DFT results

Ga2Nb3 (P4/mbm)
functional: DFT (r2SCAN)
modulus of rigidity: 107 GPa
Young's modulus: 268 GPa

O4PbTi (I4_1md)
functional: r2SCANh
magnetization M: 0.00 Bohr magnetons per atom

Bi2NiO6 (P42/mnm)
functional: r2SCAN+U
bulk modulus K: 154 GPa

SrRh6As4 (P-6m2), compare: mixture
functional: DFT-PBEsol
band gap calculated with the PBEsol functional: 0.00 eV

C3Ca2 (C2/m)
functional: diffusion Monte Carlo on cohesion (with LDA's fixed nodes)
atomisation energy per atom calculated with diffusion QMC: 5.51 eV per atom

P4Pd4Ti5 (100) (I4/m)
functional: DFT (r2SCAN)
electron work function: 4.34 eV

Rb2Sb4S7 (P-1)
functional: r2SCAN+rVV10
formation energy: -0.66 eV per atom

AlF6LiRb2 (Fm-3m)
functional: AFQMC on the volume (with the RPA's size correction and r2SCAN's curve)
B_0 (AFQMC): 52 GPa
AFQMC atomic volume: 12.97 Å3/atom

ErGaPd (Pnma)
functional: DFT (r2SCAN)
cell volume per atom: 19.0 Å3/atom

Ca2Cu2Sn (C2/c)
functional: DFT (r2SCAN)
crystal density: 4.96 g/cm³
ΔE vs. competing phases: 67 meV atom⁻¹
E_coh: 3.43 eV per atom
total DOS at the Fermi energy: 0.24 per eV per atom

Ni3FeS4 (C2/m)
functional: DFT (r2SCAN)
crystal density: 5.20 g/cm³
ΔE vs. competing phases: 33 meV atom⁻¹
E_coh: 4.27 eV per atom

FeH6Sr2 (Fm-3m)
functional: r2SCANh
magnetization M: 0.00 Bohr magnetons per atom